DFT results

Sc<sub>5</sub>GaN<sub>6</sub> (space group C2/m, No. 12), +2% (001) biaxial strain / DFT-r2SCAN (remark: doubtful) / electron band mass: 0.34 m_0
C9H4Cl3IO (space group P-1), at 3 GPa / rVV10 (remark: doubtful) / electron band mass: 1.90 m_0
N-niobium pentoxide (space group C2/m, No. 12), -3.6% (001) biaxial strain, out-of-plane dimension fixed / BEEF-vdW / electron band mass: 0.83 m_0 [experiment: unstrained Nb2O5 (phase not stated): electron mass 3 m_e (density-of-states)]
Ba2TlPCl2 (space group P-6m2), +3% biaxial strain in the (0001) plane / DFT (LDA) / electron band mass: 0.28 m_0
WMo<sub>2</sub>S<sub>6</sub>, 2D form / rev-vdW-DF2 / electron band mass: 0.39 m_0
C<sub>4</sub>H<sub>12</sub>I<sub>4</sub>N<sub>2</sub> (space group P-1, No. 2) / HSE06+D3 / electron band mass: 1.40 m_0
Cs<sub>2</sub>NaNF<sub>6</sub> (space group Fm-3m, No. 225), P = 3 GPa / DFT-HSE06 / electron band mass: 1.40 m_0
C<sub>14</sub>H<sub>8</sub>N<sub>2</sub>Se<sub>3</sub> (space group Pca2<sub>1</sub>, No. 29), P = 2 GPa / r2SCAN+D4 / electron band mass: 2.63 m_0